Task: estimate the r2SCAN on HSE06 geometries result for a Hf–vacancy defect pair (HfIn–VIn) in InGaZnO4 in P2/m (Ga and Zn ordered in rows, charge -1, spin 1/2, on the In site with 6 O at a mean 2.19 Å and the In site with 6 O at a mean 2.19 Å, about C1 symmetry, nucleus: Ga with 5 O at 1.87 to 2.17 Å, 4.8 Å from the atom with the most spin).
Answer: ⁶⁹Ga nuclear quadrupole coupling eQV_zz/h 8.06 MHz and ∫(ρ↑ − ρ↓) dV over the atom's Voronoi cell 0.000 electrons

Q: What does HSE06 on r2SCAN geometries give for an O atom (bonded to 1 In and 3 Zn; 2.82 Å from the defect) at an O vacancy holding one H (charge -1; as H on metal; the missing O was bonded to 1 In and 3 Zn; nearest metals Ga at 1.5 Å, In at 1.8 Å, Zn at 2.5 Å, Zn at 2.6 Å and Zn at 3.3 Å) in amorphous In-Ga-Zn oxide (In:Ga:Zn = 1:1:4) (remark: such values missed their lab check; a learned potential made the glass; metals trap two of the electrons, and in HSE06 such forms are almost never as stable as charge +1)?
A: The ¹⁷O C_Q is -2.18 MHz.

Q: What does ωB97M-V//ωB97X-D3(BJ) give for the gas-phase dissociation InCl3(NMe3)⁻ → InCl3⁻ + NMe3 (remark: not checked against measurements)?
A: The 0 K dissociation energy is 0.47 eV.

Q: What does ωB97X-D3(BJ) give for the RhCl(CO)2···SiH2ClCH2CHCH2 product complex formed by gas-phase ligand exchange between Rh(CH2CHCH2)(CO)2 and SiH2Cl2 (spin multiplicity 1)?
A: The r(Si–C) for the bond made in the reaction is 1.88 Å and the Mayer bond order (MBO) of the Si–C bond created during the reaction is 1.04.

Q: What does r2SCAN on HSE06 geometries give for interstitial H next to interstitial O in bixbyite In2O3 in Ia-3 (charge 0, spin 1/2, about C1 symmetry, nucleus: In with 6 O at 2.13 to 2.21 Å, 2.13 Å from the atom with the most spin) (remark: this charge is never the stable one; the isotropic part lacks core polarization)?
A: The isotropic hyperfine coupling constant a_iso for ¹¹⁵In is -135 MHz and the b(¹¹⁵In) (A∥ = a + 2b) is 1.36 MHz.

Task: estimate the CCSD(T)//ωB97X-D3(BJ) result for the bimolecular gas-phase addition step CH3OH + WOCl4 → W(CH3O)(OH)Cl4 (remark: not checked against measurements).
Answer: enthalpy change of the reaction at 298 K -22.0 kJ mol⁻¹

Task: estimate the rev-vdW-DF2 result for the reaction SiO* → O* + Si* on Al-terminated Al3Ta(110) (remark: not checked against measurements).
Answer: reaction energy with each species adsorbed separately -0.29 eV

Task: estimate the ωB97M-V/SMD//B3LYP-D4 result for the HF-assisted oxidation by H2O2 in water of the Ge-Si bond in a Ge(SiH3)(OH)2-SiH3 cluster representing SiGe (stepwise oxidation mechanism, with 3 additional explicit waters, etchant as a preformed complex at 1 M) (remark: this method missed its lab check; no saddle was found, so a constrained structure stands in for it).
Answer: electronic energy of the fourth transition state relative to the separated reactants (Si-O forms) -44.5 kJ/mol